* magnesium silver titanium selenide (MgAg$_2$TiSe$_4$) in I-4: SOGGA calculated band gap 1.01 eV
* LaAu$_4$ intermetallic in I4/mmm: PBEsol resistivity times mean free path, ρλ (in the basal plane) 13.28 10⁻¹⁶ Ω m², resistivity times mean free path, ρλ (along c) 17.56 10⁻¹⁶ Ω m², Poisson's ratio (Hill average) 0.417, longitudinal speed of sound in a polycrystal 3.118 km/s, transverse speed of sound in a polycrystal 1.177 km/s, elastic Debye temperature 144.2 K